CuCdAlO₃ (#8)
functional: PBEsol
atomic volume: 12.3 Å^3/atom

monoclinic aluminum niobate (#12), +1.5% uniaxial strain along [010]
functional: PBEsol
remark: doubtful
hole effective mass (harmonic mean over directions): 2.943 m_0

CrCoPt₆ (#99), -1% biaxial strain in the (001) plane
functional: PBEsol
mean density of states in a window of roughly ±0.4 eV centred on E_F: 1.294 states/eV per atom
highest spin moment of any atom: 2.605 μ_B
strain energy per atom: 3.362 meV per atom
average of the two in-plane principal stresses (tension taken as positive): -3.890 GPa

Ni₃AuC (#221), on the lattice of Ni3AuO
functional: r2SCAN
bulk modulus B_0: 204 GPa

wurtzite germanium carbide (#186), -0.75% biaxial strain in the (0001) plane
functional: GFN1-xTB (tight binding)
atomic volume: 12.3 Å^3/atom

C4H8N2O4 (C2/m), at 8 GPa
functional: HSE06+BSE
lowest direct exciton binding energy: 2.282 eV
optical gap (lowest bright exciton): 3.994 eV

A-type gadolinium oxide
functional: HSE06
remark: doubtful: the k-points may have missed a band edge, or a crossing of bands
calculated bandgap: 5.58 eV
experiment: Gd2O3 (cubic, Ia-3): band gap = 5.4 eV

Fe6AlSi (R-3m)
functional: PET-OMat-S (machine-learned potential)
elastic tensor component C44: 63.24 GPa
ν_H: 0.303
v_L (polycrystal): 6.085 km s⁻¹
transverse acoustic velocity v_T in polycrystalline form: 3.232 km s⁻¹
Debye temperature from elastic constants: 479.7 K

Cr₂Pd₃Pt₅ (#6), spins ferromagnetic
functional: AM05
mean density of states in a window of roughly ±0.2 eV centred on E_F: 1.435 states/eV per atom
spin polarisation of the electronic states near the Fermi level: 37.82 %
highest spin moment of any atom: 2.659 μ_B

Zr₂NbPtS₈ (#44)
functional: optPBE-vdW
mean density of states in a window of roughly ±0.4 eV centred on E_F: 0.420 states/eV per atom

LaOsSbO₆ (#149)
functional: optPBE-vdW
heat of formation: -2.04 eV atom⁻¹

CsLiSe (#63)
functional: PET-MAD-S 1.6+D3(BJ) (machine-learned potential)
heat of formation: -1.21 eV atom⁻¹